crystal, case, method, remark, d_min(Hf–O) [angstrom], longest Hf–O bond length [angstrom], Hf–O bond length to the adsorbate [angstrom]
clean monoclinic HfO2(001) slab, "surface Hf atom (bonded to 5 O, and to O of the adsorbate; 0.8 Å below the adsorbate-free surface's top heavy atom) beside intact adsorbed CO2, adsorbed at a surface density of 0.95 × 10¹⁴ per cm²", r2SCAN+rVV10, "the surface is metastable, as it has a lower form", 2.01, 2.24, 2.30